Q: What does DFT-PBE give for monoclinic HgZnGaP2 in P2/m?
A: The formation energy from the elements is 0.11 eV/atom.

Q: What does MACE-MPA-0 (machine-learned potential) give for Ba2PbHfO6 in P4/mmm?
A: The bulk modulus is 132 GPa.

Task: estimate the DFT-PBE result for tetragonal NaLaBiI in P4/mmm.
Answer: crystallographic density D_x 5.702 g/cc, average distance from each atom to its closest neighbor 3.291 Å, lattice constant a 4.654 Å, c 6.692 Å and average distance from the Bi site to its 6 nearest neighbors 3.309 Å

Q: What does MACE-MPA-0 (machine-learned potential) give for YC6 in P63/mmc?
A: The bulk modulus is 189 GPa.